* rhombohedral Ba8AuN4 (R-3m, #166): r2SCAN+rVV10 formation energy -0.66 eV/atom
* cubic KAlO2: r²SCAN formation energy -2.75 eV/atom [experimental value: KAlO2 (Pbca): formation enthalpy -1141 kJ/mol (298 K)]
* SrAuZn3 (I4mm): r²SCAN formation energy -0.41 eV/atom
* ScNbRu2 (Fm-3m): r²SCAN formation energy -0.59 eV/atom
* cubic Sr3Ta4O12 (Im-3, #204): r²SCAN formation energy -3.23 eV/atom
* hexagonal Na6ZnO4 (P63mc, #186): HSE06 formation energy -1.31 eV/atom
* tetragonal Hg4Te3S (P-4m2, #115): HSE06 formation energy -0.25 eV/atom
* orthorhombic YMnGaO5 (Pbam, #55): r²SCAN formation energy -2.71 eV/atom